First-principles data

Task: estimate the DFT-HSE06 result for a zirconium–carbon defect pair (Zr_Hf–C_O) in monoclinic hafnium(IV) oxide (charge +3, spin 1/2, on the O site with 3 Hf at a mean 2.08 Å, about C1 symmetry, nucleus: Hf with 6 O at 2.06 to 2.19 Å and 1 C at 2.31 Å, 2.31 Å from the atom with the most spin) (remark: the isotropic part lacks core polarization).
Answer: principal ¹⁷⁷Hf hyperfine value (smallest in size) 3.73 MHz, principal ¹⁷⁷Hf hyperfine value (middle in size) 8.99 MHz and principal ¹⁷⁷Hf hyperfine value (largest in size) 39.2 MHz